When AlIn₄N₄As (space group R3m, no. 160) is calculated with BLYP (remark: doubtful: it includes the strain energy of another functional's geometry), the formation energy is -0.12 eV per atom.

When HgCsN₃O₆ (space group R3, no. 146) (-3% biaxial strain in the (0001) plane) is calculated with GGA-PBEsol (remark: doubtful), the hole mass (harmonic mean over directions) is 1.253 m_e.